DFT-LDA gives neutral V_Cd (site 3 of 3) in Ga2Cd3GeO8 (space group Cm) (pure-element reservoirs, 28-atom supercell) (remark: doubtful: it includes the strain energy of another functional's geometry) a defect formation enthalpy ΔHf of 5.92 eV.
hybrid DFT (HSE06) gives Cu2Pt3 (space group P4/m) an electronic DOS in a window of about ±0.2 eV centered on the Fermi energy of 0.621 states/eV per atom.
SOGGA predicts that neutral Au_Mg in Au4ScMg2Sr (space group R-3m) (32 atoms/cell) has an electronic DOS in a window of about ±0.4 eV centered on the Fermi energy of 0.509 states/eV per atom.
PET-MAD-S 1.6 (machine-learned potential) gives the (11-20) surface of In3Ag (space group P-6m2) (film 9.7 angstroms in thickness) (remark: doubtful: the cells may differ in a second way, such as a distortion that only some of them made, so their differences needn't come from the stated change) a γ_surf of 0.38 J/m2.
DFT (PBEsol) gives the (001) surface of UGeO4 (space group I4_1/a) (film 8.2 angstroms in thickness) a magnetic moment of 0.33 μB/atom.
hybrid DFT (HSE06) gives neutral V_Br in actinium oxybromide (space group P4/nmm) (24 atoms/cell) a calculated maximum gap around the Fermi energy of 3.731 eV, a calculated highest occupied to lowest unoccupied eigenvalue gap of 0.863 eV, a total spin moment ms of the cell of 1 μ_B and a largest single-site spin moment (m_max) of 0.028 μ_B.
r2SCANh gives neutral In_Ti in InTiHf2N (space group P4/mmm) (30 atoms/cell) a calculated highest occupied to lowest unoccupied eigenvalue gap of 0.000 eV.
DFT (r2SCAN) predicts that Al_Co in NiCoSi4 (space group Pmmn) (sublattice concentration 1/4) has a lattice parameter along the a axis of 3.830 Å, a unit-cell edge length b of 5.437 Å, a c-axis lattice parameter of 7.643 Å, an avg. dopant–NN distance (8 neighbors) of 2.484 Å and a ΔV/V (per-atom volumes) of 4.973 %.
DFT (r2SCAN) predicts that the (101) surface of TlNaO2 (space group I4_1/amd) (film 8.5 angstroms in thickness) has an electron affinity of 3.49 eV.
r2SCAN+D3(BJ)-ATM gives the (100) surface of ZnHg2STe2 (space group I-4m2) (film 6.5 angstroms in thickness) an electron affinity of 4.18 eV.
MS1 gives neutral La_Ba (8-fold site) in Au4LaBa3 (space group P4/mmm) (pure-element reservoirs, 32-atom supercell) (remark: doubtful: it includes the strain energy of another functional's geometry) a defect formation enthalpy ΔHf of -0.21 eV.
DFT (r2SCAN) gives a (001)-oriented slab of VSiO3 (~10 Å thick, indexed on the ordered crystal's axes, outermost O replaced by S) a largest single-site spin moment (m_max) of 2.401 μ_B.
DFT (PBEsol) predicts that Ga2Zn3Ag2 (space group C2/m) has a volume per atom of 15.7 Å³/atom.
SevenNet-0 (machine-learned potential) gives Co3Si2Ge2 (space group Cm) (remark: doubtful: the cell and its end members may not have kept one structure) an alloy formation enthalpy from the C2/m parent compounds Co3Ge4 and Co3Si4 of 2.999 meV atom⁻¹.
SCAN+rVV10 predicts that the (11-20) surface of ZnCuAs (space group P6_3mc) (film 8.2 angstroms in thickness) has an ionization energy of 4.69 eV.
MGGAC gives a neutral P vacancy (site 2 of 2) in Sr8AsP5 (space group I-4) (28-atom cell) an electronic DOS in a window of about ±0.4 eV centered on the Fermi energy of 0.498 states/eV per atom.
DFT (r2SCAN) gives the (010) surface of Al4Cu2Co (space group Cm) (film 4.1 angstroms in thickness) a magnetic moment of 0.20 μB/atom.
hybrid DFT (HSE06) gives Pb_Sb (next to 2 Y and 4 Zr) in ZrY2Sb3 (space group I4/mmm) (sublattice concentration 1/15) an electronic DOS in a window of about ±0.4 eV centered on the Fermi energy of 0.296 states/eV per atom.
r2SCAN+D3(BJ)-ATM gives Sc4CSe3 (space group Cmmm) an electronic DOS in a window of about ±0.4 eV centered on the Fermi energy of 0.344 states/eV per atom.
DFT (PBEsol) gives the (010) surface of Ti2AlKO6 (space group C2/c) (film 11.4 angstroms in thickness) an ionization energy of 5.59 eV.
DFT (PBEsol) gives the (010) surface of Nb4Ni (space group Fmmm) (8.6 Å film) a γ_surf of 2.36 J/m2.
MACE-MPA-0 (machine-learned potential) gives Cu4C4N4TeSeS2 (space group Cm) a Voigt–Reuss–Hill shear modulus of 8.40 GPa, a polycrystalline Young's modulus (Hill) of 23.38 GPa, a maximum phonon frequency at Γ (simulation cell) of 2256 1/cm, an alloy formation enthalpy from the Pm parent compounds Cu2C2N2SeS and Cu2C2N2TeS of 2.901 meV atom⁻¹, a νH of 0.391 and a longitudinal wave speed cL in a polycrystal of 3.771 km/s.
HSE12 gives the (110) surface of lithium cyanide (space group Pnma) (film 10.1 angstroms in thickness) an ionization energy of 8.80 eV.
DFT (PBEsol) gives the (001) surface of V2Hf2C3 (space group C2/m) (film 14.9 angstroms in thickness) an average nearest-neighbor distance of 2.052 Å, a slab thickness d between the centres of the outermost atoms of 13.20 Å and a smallest interatomic separation of 1.905 Å.
DFT-LDA gives Al2Rh3IrW2 (space group I4mm) a formation energy of -0.64 eV/atom.
MACE-MPA-0 (machine-learned potential) predicts that Mg substituting for Cu (next to 4 Al and 4 Cu) in β1-Cu3Al (space group Fm-3m) (1 in 24) has a substitution energy E_sub of 0.56 eV.
MEAM (force field) gives triiron aluminide (space group P6_3/mmc) a volume per atom of 12.1 Å³/atom.
DFT (PBEsol) predicts that a (110)-oriented slab of InLaMgSr (about 14 Å thick, with cadmium in place of the outermost indium) has an electronic DOS in a window of about ±0.2 eV centered on the Fermi energy of 1.022 states/eV per atom.
DFT (PBEsol) predicts that the (10-10) surface of MgNi2In (space group P63/mmc) (3.7 Å film) has a γ_surf of 1.75 J/m2.
rev-vdW-DF2 gives a sheet of InGaS2 (space group P63mc) (3 layers) a hole effective mass mh* harmonically averaged over directions of 3.369 m_e.
HSE03+SOC gives InHfSc2 (space group P4/mmm) a calculated E_gap of 0.00 eV.
r2SCAN+D3(BJ) predicts that Te_Se (next to 1 Cu and 1 Nb) in NbCu2KSe4 (space group Pm) (sublattice concentration 1/16) has a substitution energy E_sub of 0.68 eV.